First-principles data

F/W(110) with 1.2 F atoms nm⁻² adsorbed on the originally clean surface, A = 0.85 nm² per surface cell
functional: r²SCAN+rVV10
remark: from a provisional projection
mean F-W ICOHP for added F bonded to 2 W: -2.87 eV
mean F-W bond order (ICOBI) for added F bonded to 2 W: 0.30